Relaxed structures from a DFT study of Ti on Hf's site next to interstitial Li in HfO2 (P21/c)

They can include metastable forms and reference structures, such as a clean host or a free molecule. Learned potentials proposed many of the starting structures, and made any amorphous part.

A periodic cell (Hf47LiO96Ti, charge -1, net moment 2 μB), relaxed in HSE06:
145
Lattice="-4.2489 10.3633 -5.2169 4.2489 10.3633 5.2169 11.0918 -5.1816 -5.2374" pbc="T T T"
Hf 7.633 5.406 -8.874
O 6.13 6.542 -7.93
O 6.639 3.859 -7.719
O 6.665 9.033 -7.725
O 8.475 0.857 -7.041
O 3.344 6.046 -7.032
O 8.45 6.051 -7.027
O 8.483 11.238 -7.037
Hf 5.081 10.151 -6.763
Hf 5.048 4.971 -6.735
Hf 7.305 2.367 -6.318
Hf 2.161 7.597 -6.328
Hf 7.295 7.576 -6.297
O 9.031 -1.732 -6.059
O 9.028 3.461 -6.074
O 3.901 3.456 -6.033
O 3.929 8.633 -6.044
O 9.027 8.644 -6.041
O -1.219 8.675 -5.981
O 5.735 1.256 -5.362
O 10.852 1.261 -5.358
O 10.84 -3.92 -5.325
O 0.614 6.433 -5.337
O 5.737 6.432 -5.331
O 10.844 6.439 -5.35
O 0.577 11.626 -5.285
O 5.743 11.614 -5.346
O 10.857 11.628 -5.347
Li -1.273 10.572 -5.165
O 6.216 3.924 -5.114
O 1.175 9.056 -5.08
O 6.222 9.105 -5.11
O 8.058 1.731 -4.452
O 2.949 6.883 -4.433
O 8.042 6.914 -4.415
O -2.176 12.045 -4.416
O 2.941 12.049 -4.441
O 8.04 12.091 -4.424
Hf 9.753 -2.355 -4.158
Hf 9.763 2.805 -4.162
Hf -0.441 7.992 -4.167
Hf 9.768 7.992 -4.154
Hf 4.637 13.162 -4.153
Hf 9.758 13.163 -4.155
Hf 4.661 2.807 -4.133
Hf 4.639 7.987 -4.143
Hf -0.438 13.188 -4.13
Hf 6.863 0.207 -3.714
Hf 11.987 0.217 -3.714
Hf 1.765 5.403 -3.707
Hf 6.865 5.396 -3.7
Hf 11.982 5.394 -3.709
Hf 1.747 10.563 -3.721
Hf 6.865 10.578 -3.703
Hf 11.99 10.579 -3.721
Hf 6.867 15.763 -3.704
O 8.639 -0.823 -3.461
O -1.624 9.582 -3.483
O 3.477 4.31 -3.413
O 8.593 4.316 -3.441
O 3.479 9.487 -3.412
O 8.597 9.51 -3.445
O 3.467 14.656 -3.415
O 8.596 14.686 -3.429
O 5.366 1.384 -2.773
O 10.431 1.347 -2.743
O 0.199 6.511 -2.726
O 5.305 6.525 -2.725
O 10.418 6.517 -2.741
O 0.183 11.704 -2.708
O 5.299 11.695 -2.731
O 10.424 11.704 -2.743
O 5.28 16.851 -2.735
O 5.965 -1.41 -2.637
O 0.677 3.842 -2.506
O 10.895 3.85 -2.512
O 5.783 3.864 -2.493
O 0.644 9.032 -2.497
O 5.789 9.035 -2.5
O 10.906 9.026 -2.541
O 0.677 14.21 -2.501
O 5.787 14.199 -2.509
O 2.483 0.843 -1.756
O 7.637 0.872 -1.832
O 7.609 6.04 -1.817
O 12.727 6.044 -1.823
O 2.505 6.063 -1.816
O 2.497 11.229 -1.815
O 7.609 11.226 -1.811
O 2.503 16.41 -1.806
Ti 4.383 -0.257 -1.721
Hf -0.888 4.966 -1.533
Hf 4.219 4.967 -1.526
Hf 9.317 4.95 -1.536
Hf 4.22 10.149 -1.522
Hf 9.337 10.143 -1.549
Hf -0.9 10.167 -1.531
Hf -0.884 15.342 -1.525
Hf 4.226 15.325 -1.534
Hf 6.397 2.324 -1.097
Hf 1.329 2.365 -1.103
Hf 11.55 2.377 -1.104
Hf 1.323 7.559 -1.092
Hf 6.444 7.561 -1.092
Hf 11.55 7.557 -1.114
Hf 1.332 12.734 -1.089
Hf 6.433 12.729 -1.086
Hf 1.377 17.949 -1.071
O 8.181 8.611 -0.859
O 8.139 3.447 -0.82
O 3.033 3.475 -0.793
O 13.269 3.461 -0.821
O 3.038 8.649 -0.802
O 3.049 13.813 -0.809
O 4.87 6.44 -0.118
O 9.997 6.423 -0.136
O 4.876 11.616 -0.11
O 10.48 9.115 0.035
O 0.239 3.933 0.112
O 5.354 3.931 0.111
O 10.458 3.917 0.099
O 0.236 9.113 0.11
O 5.356 9.102 0.115
O 0.246 14.292 0.101
O 5.356 14.288 0.103
O 0.228 19.488 0.13
O 2.068 6.902 0.797
O 7.193 6.889 0.784
O 12.287 6.916 0.787
O 2.065 12.081 0.803
O 7.181 12.094 0.811
O 2.07 17.276 0.825
Hf 3.793 7.989 1.085
Hf 8.93 7.986 1.06
Hf 3.796 13.159 1.081
Hf 6.014 5.408 1.516
Hf 6.064 10.561 1.57
O 7.758 9.474 1.709
O 2.607 4.312 1.811
O 2.606 9.487 1.812
O 2.62 14.677 1.793
O 4.444 6.513 2.486
O 4.425 11.698 2.505
O 4.917 9.025 2.725
Hf 3.358 10.15 3.694

A periodic cell (Hf47LiO96Ti, charge +2, net moment 1 μB), relaxed in HSE06:
145
Lattice="-4.2489 10.3633 -5.2169 4.2489 10.3633 5.2169 11.0918 -5.1816 -5.2374" pbc="T T T"
Hf 7.733 5.396 -8.934
O 6.173 6.519 -7.952
O 6.651 3.851 -7.734
O 6.645 9.039 -7.711
O 8.463 0.868 -7.035
O 3.346 6.049 -7.032
O 8.489 6.064 -7.049
O 8.472 11.235 -7.038
Hf 5.072 4.964 -6.773
Hf 5.103 10.2 -6.783
Hf 7.295 2.383 -6.322
Hf 2.122 7.53 -6.35
Hf 7.317 7.56 -6.326
O 3.894 8.619 -6.099
O 9.017 -1.737 -6.041
O 3.907 3.452 -6.044
O 9.024 3.459 -6.041
O -1.177 8.628 -6.021
O 9.01 8.655 -6.036
O 10.851 6.435 -5.36
O 5.685 6.481 -5.36
O 5.76 11.628 -5.357
O 10.844 -3.93 -5.346
O 10.81 1.242 -5.325
O 5.724 1.267 -5.348
O 0.644 6.421 -5.315
O 0.64 11.593 -5.318
O 10.856 11.62 -5.348
O 6.202 3.969 -5.119
O 1.146 9.08 -5.099
O 6.143 9.084 -5.074
Ti 4.58 7.945 -4.531
O 8.017 1.744 -4.42
O 3.002 6.921 -4.435
O 8.034 6.908 -4.443
O 2.977 12.004 -4.443
O -2.178 12.076 -4.421
O 8.054 12.114 -4.432
Hf 4.651 2.815 -4.151
Hf 9.763 7.993 -4.152
Hf 9.782 13.178 -4.153
Hf 9.75 -2.379 -4.147
Hf 9.719 2.827 -4.134
Hf -0.47 7.984 -4.123
Hf -0.466 13.151 -4.118
Hf 4.657 13.166 -4.145
Hf 6.896 10.615 -3.755
Hf 6.866 0.219 -3.714
Hf 11.98 0.202 -3.702
Hf 1.737 5.376 -3.696
Hf 11.977 5.4 -3.709
Hf 6.831 5.457 -3.701
Hf 1.78 10.549 -3.712
Hf 11.978 10.577 -3.715
Hf 6.867 15.754 -3.714
O 8.597 -0.85 -3.44
O 3.475 4.336 -3.416
O 8.549 4.341 -3.432
O 3.728 9.283 -3.394
O -1.626 9.496 -3.412
O 8.601 9.513 -3.448
O 3.458 14.64 -3.409
O 8.591 14.683 -3.434
O 5.274 6.786 -2.768
O 10.405 1.341 -2.733
O 5.31 1.358 -2.724
O 0.186 6.512 -2.699
O 10.403 6.517 -2.74
O 0.238 11.666 -2.742
O 5.297 11.694 -2.736
O 10.41 11.701 -2.737
O 5.284 16.873 -2.724
O 5.78 -1.339 -2.509
O 0.685 3.867 -2.498
O 5.764 3.898 -2.493
O 10.873 3.855 -2.518
O 0.697 9.016 -2.497
O 10.894 9.027 -2.515
O 0.662 14.193 -2.493
O 5.781 14.209 -2.509
Li 3.541 7.562 -2.374
O 6.01 9.196 -2.315
O 2.503 0.874 -1.802
O 7.611 0.858 -1.819
O 7.57 6.034 -1.811
O 2.527 6.121 -1.84
O 12.722 6.05 -1.834
O 2.528 11.19 -1.846
O 7.585 11.206 -1.823
O 2.494 16.396 -1.801
Hf 4.214 -0.211 -1.529
Hf 4.201 4.914 -1.501
Hf -0.922 4.956 -1.516
Hf 9.317 4.968 -1.541
Hf -0.901 10.15 -1.529
Hf 9.34 10.149 -1.544
Hf 4.233 10.192 -1.48
Hf -0.897 15.332 -1.52
Hf 4.205 15.307 -1.532
Hf 1.305 2.371 -1.079
Hf 6.44 2.37 -1.092
Hf 11.565 2.4 -1.113
Hf 11.543 7.552 -1.104
Hf 1.327 12.726 -1.09
Hf 6.439 12.747 -1.094
Hf 1.331 17.92 -1.085
Hf 6.467 7.522 -1.035
Hf 1.22 7.555 -1.031
O 3.057 8.592 -0.862
O 3.031 3.468 -0.795
O 8.148 3.455 -0.812
O 13.28 3.468 -0.828
O 8.161 8.638 -0.802
O 3.047 13.797 -0.81
O 4.866 6.405 -0.125
O 9.97 6.437 -0.126
O 4.878 11.626 -0.106
O 0.234 3.917 0.117
O 5.351 3.889 0.119
O 10.46 3.926 0.093
O 0.229 9.1 0.117
O 5.326 9.105 0.129
O 10.463 9.112 0.096
O 0.245 14.277 0.107
O 5.348 14.282 0.108
O 0.253 19.471 0.11
O 2.052 6.891 0.797
O 7.183 6.884 0.818
O 12.28 6.906 0.791
O 2.077 12.061 0.782
O 7.182 12.095 0.797
O 2.073 17.264 0.807
Hf 3.775 7.974 1.095
Hf 8.904 7.992 1.077
Hf 3.777 13.168 1.09
Hf 5.998 5.373 1.533
Hf 6.013 10.583 1.533
O 2.61 4.303 1.808
O 2.606 9.485 1.786
O 7.726 9.498 1.801
O 2.607 14.67 1.807
O 4.439 6.512 2.492
O 4.44 11.707 2.501
O 4.918 9.027 2.723
Hf 3.355 10.151 3.688

A periodic cell (Hf47LiO96Ti, charge +1), relaxed in HSE06:
145
Lattice="-4.2489 10.3633 -5.2169 4.2489 10.3633 5.2169 11.0918 -5.1816 -5.2374" pbc="T T T"
Hf 7.735 5.394 -8.937
O 6.176 6.52 -7.957
O 6.652 3.853 -7.727
O 6.656 9.037 -7.726
O 8.488 6.061 -7.05
O 8.48 0.873 -7.04
O 3.362 6.065 -7.037
O 8.484 11.237 -7.045
Hf 5.082 4.976 -6.759
Hf 5.114 10.192 -6.778
Hf 7.306 2.383 -6.322
Hf 2.156 7.54 -6.327
Hf 7.314 7.558 -6.327
O 3.916 8.63 -6.05
O 9.021 -1.728 -6.039
O 3.906 3.485 -6.018
O 9.03 3.463 -6.034
O -1.187 8.636 -6.018
O 9.015 8.656 -6.035
O 10.854 -3.93 -5.351
O 10.86 6.434 -5.358
O 5.7 6.492 -5.354
O 10.861 11.617 -5.353
O 10.817 1.242 -5.325
O 5.74 1.272 -5.344
O 0.661 6.429 -5.316
O 0.644 11.603 -5.325
O 5.75 11.618 -5.338
O 6.213 3.967 -5.118
O 1.129 9.085 -5.103
O 6.157 9.09 -5.116
O 8.032 1.734 -4.418
O 3.026 6.928 -4.418
O 8.042 6.907 -4.446
Ti 4.618 8.03 -4.435
O 2.972 12.029 -4.437
O -2.171 12.076 -4.418
O 8.051 12.087 -4.431
Hf 9.761 -2.378 -4.152
Hf 9.768 7.993 -4.154
Hf 4.661 2.815 -4.145
Hf 9.726 2.831 -4.125
Hf -0.466 7.987 -4.126
Hf -0.452 13.156 -4.125
Hf 4.664 13.17 -4.144
Hf 9.763 13.167 -4.148
Hf 6.872 0.214 -3.71
Hf 11.99 0.205 -3.702
Hf 1.762 5.385 -3.699
Hf 11.986 5.401 -3.707
Hf 6.821 5.462 -3.704
Hf 1.798 10.544 -3.704
Hf 6.867 10.564 -3.687
Hf 11.986 10.574 -3.718
Hf 6.872 15.759 -3.711
O 8.595 -0.867 -3.426
O 3.473 4.314 -3.404
O 8.552 4.338 -3.427
O 3.572 9.319 -3.445
O -1.632 9.49 -3.41
O 8.597 9.495 -3.429
O 3.475 14.661 -3.418
O 8.589 14.676 -3.42
O 5.228 6.641 -2.76
O 5.317 1.344 -2.725
O 10.413 1.339 -2.726
O 0.193 6.512 -2.704
O 10.413 6.521 -2.741
O 0.231 11.67 -2.735
O 5.303 11.706 -2.725
O 10.43 11.702 -2.742
O 5.297 16.877 -2.724
O 5.792 -1.34 -2.5
O 0.691 3.863 -2.502
O 5.781 3.871 -2.499
O 10.876 3.856 -2.51
O 0.683 9.015 -2.492
O 10.904 9.031 -2.517
O 0.675 14.194 -2.499
O 5.79 14.214 -2.506
Li 3.524 7.525 -2.373
O 5.881 9.123 -2.426
O 2.51 0.874 -1.804
O 7.621 0.858 -1.815
O 2.518 6.103 -1.827
O 7.577 6.07 -1.828
O 12.732 6.056 -1.836
O 2.543 11.192 -1.845
O 7.645 11.271 -1.83
O 2.506 16.409 -1.811
Hf 4.223 -0.214 -1.526
Hf 4.235 4.931 -1.513
Hf -0.907 4.955 -1.523
Hf 9.309 4.977 -1.545
Hf -0.897 10.155 -1.529
Hf 4.29 10.159 -1.521
Hf 9.341 10.158 -1.541
Hf -0.885 15.325 -1.524
Hf 4.217 15.317 -1.534
Hf 1.325 2.376 -1.082
Hf 6.447 2.366 -1.092
Hf 11.564 2.383 -1.093
Hf 6.443 7.596 -1.107
Hf 11.547 7.556 -1.104
Hf 1.346 12.715 -1.101
Hf 6.458 12.748 -1.093
Hf 1.332 17.92 -1.087
Hf 1.225 7.558 -1.031
O 3.068 8.581 -0.877
O 3.045 3.469 -0.795
O 8.152 3.463 -0.812
O 13.274 3.47 -0.821
O 8.172 8.655 -0.806
O 3.056 13.805 -0.816
O 4.871 6.43 -0.135
O 9.978 6.441 -0.128
O 4.896 11.618 -0.115
O 0.242 3.919 0.112
O 5.364 3.908 0.111
O 10.464 3.929 0.098
O 0.235 9.1 0.122
O 5.331 9.107 0.13
O 10.475 9.113 0.1
O 0.25 14.277 0.105
O 5.355 14.289 0.11
O 0.246 19.466 0.113
O 2.056 6.898 0.797
O 7.179 6.91 0.795
O 12.294 6.899 0.782
O 2.085 12.064 0.781
O 7.195 12.088 0.797
O 2.083 17.255 0.798
Hf 3.785 7.974 1.085
Hf 8.898 7.99 1.07
Hf 3.791 13.166 1.081
Hf 6.017 5.4 1.512
Hf 6.018 10.584 1.528
O 2.616 4.303 1.806
O 2.61 9.483 1.788
O 7.733 9.499 1.804
O 2.615 14.664 1.806
O 4.447 6.513 2.484
O 4.448 11.705 2.496
O 4.921 9.028 2.724
Hf 3.359 10.147 3.689

A periodic cell (Hf47LiO96Ti, net moment 1 μB), relaxed in HSE06:
145
Lattice="-4.2489 10.3633 -5.2169 4.2489 10.3633 5.2169 11.0918 -5.1816 -5.2374" pbc="T T T"
Hf 7.734 5.397 -8.937
O 6.173 6.519 -7.964
O 6.653 3.851 -7.73
O 6.655 9.03 -7.745
O 8.484 6.055 -7.05
O 8.476 0.868 -7.038
O 3.366 6.051 -7.023
O 8.478 11.227 -7.037
Hf 5.088 4.97 -6.755
Hf 5.094 10.159 -6.76
Hf 7.304 2.381 -6.319
Hf 2.215 7.571 -6.286
Hf 7.309 7.564 -6.326
O 3.914 8.662 -6.069
O 9.022 -1.734 -6.046
O 3.911 3.47 -6.026
O 9.03 3.46 -6.036
O -1.202 8.644 -6.019
O 9.036 8.636 -6.047
O 10.853 -3.929 -5.357
O 5.751 6.443 -5.36
O 10.855 11.619 -5.353
O 10.814 1.238 -5.326
O 5.739 1.26 -5.345
O 0.645 6.439 -5.317
O 10.859 6.432 -5.349
O 0.633 11.616 -5.338
O 5.732 11.63 -5.34
O 6.251 9.128 -5.152
O 6.216 3.936 -5.114
O 1.106 9.101 -5.102
O 8.032 1.734 -4.423
O 2.983 6.936 -4.378
O 8.05 6.908 -4.436
Ti 4.739 7.996 -4.351
O -2.175 12.079 -4.419
O 2.946 12.074 -4.424
O 8.045 12.089 -4.432
Hf 9.762 -2.375 -4.154
Hf 9.766 7.992 -4.152
Hf 9.759 13.168 -4.152
Hf 4.655 2.809 -4.143
Hf 9.731 2.822 -4.125
Hf -0.463 7.988 -4.131
Hf -0.452 13.156 -4.13
Hf 4.659 13.174 -4.143
Hf 6.87 0.213 -3.706
Hf 11.981 0.203 -3.7
Hf 1.768 5.403 -3.709
Hf 6.833 5.441 -3.704
Hf 11.985 5.405 -3.709
Hf 1.812 10.546 -3.694
Hf 6.863 10.562 -3.707
Hf 11.984 10.578 -3.715
Hf 6.87 15.764 -3.7
O 8.602 -0.854 -3.445
O 3.471 4.306 -3.406
O 8.563 4.329 -3.424
O 3.501 9.43 -3.412
O -1.637 9.492 -3.413
O 8.605 9.504 -3.435
O 3.482 14.68 -3.418
O 8.591 14.679 -3.427
O 5.306 1.338 -2.731
O 10.42 1.346 -2.73
O 0.187 6.512 -2.702
O 10.416 6.523 -2.736
O 5.248 6.555 -2.722
O 0.21 11.685 -2.724
O 5.304 11.704 -2.729
O 10.424 11.704 -2.741
O 5.307 16.884 -2.721
O 5.789 -1.332 -2.498
O 0.681 3.853 -2.504
O 5.784 3.854 -2.5
O 10.883 3.858 -2.509
Li 3.456 7.552 -2.48
O 0.67 9.014 -2.486
O 10.905 9.031 -2.512
O 5.841 9.065 -2.498
O 0.677 14.205 -2.5
O 5.79 14.213 -2.506
O 2.502 0.872 -1.814
O 7.62 0.878 -1.824
O 12.727 6.049 -1.829
O 2.512 6.097 -1.816
O 7.599 6.071 -1.827
O 2.517 11.215 -1.807
O 7.628 11.249 -1.823
O 2.504 16.417 -1.81
Hf 4.255 10.151 -1.559
Hf 4.222 -0.214 -1.527
Hf 4.239 4.941 -1.519
Hf -0.905 4.952 -1.528
Hf 9.317 4.976 -1.539
Hf -0.899 10.159 -1.532
Hf 9.333 10.153 -1.541
Hf -0.889 15.327 -1.526
Hf 4.228 15.336 -1.531
Hf 1.327 2.376 -1.09
Hf 6.444 2.368 -1.093
Hf 11.552 2.378 -1.097
Hf 6.435 7.58 -1.114
Hf 11.545 7.556 -1.101
Hf 1.336 12.731 -1.093
Hf 6.449 12.74 -1.096
Hf 1.328 17.922 -1.088
Hf 1.222 7.554 -1.031
O 3.062 8.566 -0.881
O 3.042 3.466 -0.801
O 8.152 3.471 -0.81
O 13.274 3.462 -0.832
O 8.164 8.649 -0.813
O 3.053 13.821 -0.815
O 4.869 6.433 -0.12
O 9.979 6.441 -0.124
O 4.885 11.624 -0.121
O 0.242 3.921 0.105
O 5.359 3.92 0.109
O 10.467 3.933 0.1
O 0.234 9.1 0.125
O 5.332 9.108 0.102
O 10.47 9.106 0.101
O 0.248 14.286 0.11
O 5.36 14.296 0.104
O 0.24 19.469 0.108
O 2.049 6.904 0.807
O 7.177 6.91 0.792
O 12.292 6.904 0.789
O 2.073 12.086 0.799
O 7.189 12.083 0.793
O 2.074 17.262 0.8
Hf 3.784 7.974 1.074
Hf 8.898 7.988 1.078
Hf 3.794 13.17 1.074
Hf 6.015 5.402 1.515
Hf 6.009 10.581 1.515
O 2.616 4.308 1.802
O 2.614 9.493 1.777
O 7.724 9.493 1.8
O 2.614 14.673 1.801
O 4.441 6.517 2.487
O 4.442 11.7 2.489
O 4.919 9.026 2.712
Hf 3.357 10.147 3.685

A periodic cell (Hf47LiO96Ti, net moment 1 μB), relaxed in HSE06:
145
Lattice="-4.2489 10.3633 -5.2169 4.2489 10.3633 5.2169 11.0918 -5.1816 -5.2374" pbc="T T T"
Hf 7.634 5.4 -8.876
O 6.134 6.537 -7.933
O 6.645 3.856 -7.722
O 6.654 9.034 -7.731
O 8.483 0.868 -7.048
O 3.351 6.042 -7.03
O 8.458 6.052 -7.035
O 8.484 11.239 -7.044
Hf 5.081 10.149 -6.758
Hf 5.054 4.966 -6.734
Hf 7.306 2.37 -6.32
Hf 2.177 7.579 -6.314
Hf 7.3 7.573 -6.301
O 9.028 3.462 -6.069
O 9.026 -1.721 -6.048
O 3.901 3.452 -6.027
O 3.923 8.631 -6.042
O 9.026 8.648 -6.038
O -1.18 8.706 -6.018
O 5.739 1.252 -5.352
O 10.853 1.254 -5.355
O 10.851 6.438 -5.357
O 10.869 11.633 -5.352
O 10.848 -3.922 -5.33
O 0.622 6.433 -5.338
O 5.739 6.432 -5.333
O 0.569 11.583 -5.329
O 5.737 11.615 -5.346
O 6.215 3.92 -5.116
O 1.159 9.073 -5.106
O 6.22 9.105 -5.115
Li -1.225 10.585 -5.088
O 8.053 1.724 -4.443
O 2.943 6.889 -4.427
O 8.047 6.907 -4.423
O -2.168 12.039 -4.424
O 2.921 12.068 -4.435
O 8.045 12.082 -4.432
Hf 9.756 -2.362 -4.157
Hf 9.769 2.807 -4.16
Hf -0.427 7.986 -4.166
Hf 9.77 7.992 -4.152
Hf 4.64 13.163 -4.152
Hf 9.76 13.16 -4.158
Hf 4.653 2.799 -4.139
Hf 4.647 7.983 -4.142
Hf -0.441 13.196 -4.126
Hf 6.874 0.211 -3.72
Hf 11.987 0.215 -3.714
Hf 1.766 5.395 -3.703
Hf 6.871 5.393 -3.706
Hf 11.986 5.395 -3.714
Hf 1.753 10.559 -3.721
Hf 6.868 10.576 -3.704
Hf 11.996 10.587 -3.723
Hf 6.872 15.757 -3.707
O -1.619 9.572 -3.488
O 8.601 -0.855 -3.44
O 3.478 4.305 -3.415
O 8.594 4.31 -3.438
O 3.481 9.489 -3.42
O 8.594 9.499 -3.434
O 3.472 14.664 -3.417
O 8.598 14.678 -3.426
O 5.319 1.332 -2.748
O 10.422 1.339 -2.744
O 0.203 6.512 -2.728
O 5.305 6.513 -2.728
O 10.422 6.515 -2.743
O 0.188 11.704 -2.726
O 5.299 11.694 -2.732
O 10.426 11.703 -2.743
O 5.301 16.869 -2.736
O 5.822 -1.354 -2.545
O 0.678 3.84 -2.503
O 5.783 3.838 -2.501
O 10.9 3.847 -2.516
O 0.651 9.028 -2.506
O 5.787 9.028 -2.504
O 10.906 9.031 -2.526
O 0.678 14.216 -2.499
O 5.787 14.201 -2.51
O 2.551 0.835 -1.767
O 7.616 0.866 -1.827
O 7.612 6.042 -1.82
O 2.506 6.053 -1.813
O 12.735 6.053 -1.828
O 2.496 11.226 -1.816
O 7.613 11.23 -1.816
O 2.516 16.425 -1.814
Ti 4.308 -0.222 -1.741
Hf -0.888 4.965 -1.533
Hf 4.222 4.965 -1.531
Hf 9.322 4.952 -1.539
Hf 4.216 10.146 -1.529
Hf 9.335 10.143 -1.545
Hf -0.897 10.164 -1.533
Hf -0.883 15.344 -1.52
Hf 4.228 15.324 -1.536
Hf 6.407 2.339 -1.093
Hf 1.336 2.368 -1.099
Hf 11.549 2.374 -1.106
Hf 1.326 7.555 -1.092
Hf 6.442 7.556 -1.097
Hf 11.552 7.555 -1.111
Hf 1.334 12.735 -1.092
Hf 6.433 12.729 -1.091
Hf 1.38 17.953 -1.084
O 8.141 3.448 -0.821
O 3.039 3.466 -0.796
O 13.269 3.462 -0.821
O 3.043 8.641 -0.807
O 8.17 8.628 -0.835
O 3.05 13.82 -0.809
O 4.875 6.434 -0.119
O 9.992 6.428 -0.135
O 4.872 11.614 -0.112
O 0.25 3.919 0.108
O 5.353 3.92 0.111
O 10.458 3.917 0.097
O 0.239 9.11 0.106
O 5.357 9.103 0.113
O 10.476 9.105 0.076
O 0.246 14.294 0.107
O 5.357 14.285 0.104
O 0.237 19.485 0.124
O 2.07 6.9 0.797
O 7.192 6.893 0.784
O 12.292 6.906 0.785
O 2.072 12.082 0.801
O 7.179 12.082 0.806
O 2.085 17.286 0.803
Hf 3.79 7.986 1.083
Hf 8.915 7.978 1.062
Hf 3.795 13.163 1.08
Hf 6.015 5.406 1.517
Hf 6.032 10.562 1.541
O 2.609 4.307 1.811
O 2.614 9.49 1.809
O 7.732 9.471 1.76
O 2.622 14.679 1.793
O 4.451 6.519 2.49
O 4.463 11.696 2.51
O 4.923 9.033 2.725
Hf 3.354 10.146 3.696
